Calculated properties

We ran MACE-MPA-0 (machine-learned potential) on Zr2VAg [P4/mmm] and found that its Voigt–Reuss–Hill shear modulus is 19.82 GPa, its Hill Young's modulus E_H is 55.36 GPa, its elastic stiffness c11 is 116.9 GPa, its elastic stiffness c12 is 65.34 GPa, its elastic stiffness c13 is 84.93 GPa and its elastic stiffness c33 is 100.3 GPa.
We ran SevenNet-0 (machine-learned potential) on Au3AgIn3Sn2 [C2221] and found that its Voigt–Reuss–Hill shear modulus is 6.16 GPa, its Hill Young's modulus E_H is 17.80 GPa, its ν (Hill average) is 0.445, its longitudinal sound speed in the polycrystalline material is 2.544 km s⁻¹, its polycrystalline shear wave velocity is 0.802 km s⁻¹ and its elastic Debye temperature θ_D is 93.42 K.
We ran PET-MAD-S 1.6 (machine-learned potential) on Sr₂LiAuP₂ [Pmm2] and found that its Voigt–Reuss–Hill shear modulus is 34.35 GPa, its Hill Young's modulus E_H is 84.64 GPa, its ν (Hill average) is 0.232, its longitudinal sound speed in the polycrystalline material is 4.297 km s⁻¹, its polycrystalline shear wave velocity is 2.538 km s⁻¹ and its elastic Debye temperature θ_D is 294.8 K.
When ordered In₀.₅Ga₂.₅BP₄ [R3m] is calculated with PET-OMat-S (machine-learned potential), the Voigt–Reuss–Hill shear modulus is 49.10 GPa, the Hill Young's modulus E_H is 122.8 GPa, the elastic stiffness c11 is 142.3 GPa, the elastic stiffness c12 is 47.33 GPa, the elastic stiffness c13 is 43.01 GPa and the elastic stiffness c33 is 194.5 GPa.
We ran PET-OMAD-S (machine-learned potential) on Hf₄PtGa [I422] and found that its Voigt–Reuss–Hill shear modulus is 26.23 GPa, its Hill Young's modulus E_H is 73.74 GPa, its elastic stiffness c11 is 173.5 GPa, its elastic stiffness c12 is 136.0 GPa, its elastic stiffness c13 is 101.1 GPa and its elastic stiffness c33 is 157.7 GPa.
When CsAuBr₂I [I4/mmm] is calculated with DFT-PBEsol, the Voigt–Reuss–Hill shear modulus is 4.11 GPa, the Hill Young's modulus E_H is 11.28 GPa, the elastic stiffness c11 is 29.72 GPa, the elastic stiffness c12 is 15.28 GPa and the elastic stiffness c13 is 2.26 GPa.
We ran SevenNet-l3i5 (machine-learned potential) on CeZnMg [P6₃/mmc] and found that its Voigt–Reuss–Hill shear modulus is 24.75 GPa, its Hill Young's modulus E_H is 61.98 GPa, its elastic stiffness c11 is 94.04 GPa, its elastic stiffness c12 is 36.99 GPa, its elastic stiffness c13 is 20.02 GPa and its elastic stiffness c33 is 53.59 GPa.
When In6AlSb7 [R3m] is calculated with SevenNet-0 (machine-learned potential), the Voigt–Reuss–Hill shear modulus is 13.05 GPa, the Hill Young's modulus E_H is 35.24 GPa, the elastic stiffness c11 is 58.18 GPa, the elastic stiffness c12 is 30.93 GPa, the elastic stiffness c13 is 28.91 GPa and the elastic stiffness c33 is 60.32 GPa.